{"formula": "gas-phase dissociative electron attachment e⁻ + AlH2(NEtMe) → AlH(NEtMe)⁻ + H", "xc": "B2GP-PLYP-D3(BJ)//ωB97X-D3(BJ)", "remark": "not checked against measurements", "E_th (thermochemical, 0 K) [eV]": 2.61}
{"formula": "an SnS-type monolayer of SnS", "case": "at +2% strain along the armchair axis with the other axis held, uniform polarization reversal at fixed lattice", "xc": "PBEsol", "remark": "not checked against measurements", "switching energy barrier [meV per 4-atom cell]": 11.45}